Simulation summary

r2SCAN molecular dynamics gives the recoil ejection of S from the surface of initially bare Cu(110), then modified (added S: 16.7 per nm²) (kick along the outward normal to the S atom, which has 4 S-Cu bonds to the surface and is outermost, 0.72 nm² cell at 0 K, one trajectory after a recoil of 5.734 eV) a perpendicular kinetic energy E⊥ of S at 129.6 fs of 0.22 eV.